Computed values

With r2SCAN+rVV10, we obtain for RuAl(100) on hexagonal BN(0001) (remark: this method failed a lab check: work of separation) a work of separation per unit area of 1.23 J m⁻². With r2SCAN+rVV10, we obtain for Hf2Te(001) on TlInS2(10-10) (remark: this method failed a lab check: work of separation) a work of separation per unit area of 0.98 J m⁻². With r2SCAN+rVV10 with HSE06 band edges, we obtain for a film of ferroelectric orthorhombic HfO2(110) on cubic CdS(110) a valence-band edge of HfO2 above that of CdS of -1.39 eV and a conduction-band edge of HfO2 above that of CdS of 2.54 eV. Calculations on crystalline Nb3TaC4 on amorphous ZrO2 with 2 O/nm² between them with r2SCAN with HSE06 band edges (remark: a learned potential made the glass; doubtful) yield a Schottky barrier to the valence band of 3.231 eV.